We ran r2SCAN+rVV10 on MoOBr2 (space group C2/m) (+3.6% biaxial strain in the (100) plane) and found that its distance from oxygen to the furthest atom in its first coordination sphere is 1.951 Å and its relative change in the (100) interplanar spacing is -3.020 %.

We ran r²SCAN on Bi<sub>2</sub>GeO<sub>5</sub> (space group Cmc2<sub>1</sub>) (ε<sub>biax</sub> = +2% in the (100) plane) and found that its distance from oxygen to the furthest atom in its first coordination sphere is 2.816 Å and its relative change in the (100) interplanar spacing is -1.469 %.